ωB97X-V predicts that the reactant complex of the gas-phase ligand exchange Mo(N(CH3)2)4 + SiH2I2 → Mo(N(CH3)2)3I + SiH2IN(CH3)2 (in the singlet electronic state) has a bond length d_Mo–Si of the additional bond between the two reacting species of 2.93 Å, a MBO of the extra Mo–Si bond between the two reactants of 0.17, a bond length d_Mo–H of the additional bond between the two reacting species of 1.93 Å, a MBO of the extra Mo–H bond between the two reactants of 0.31 and a net charge of the first reactant fragment from Hirshfeld population analysis of 0.30 e.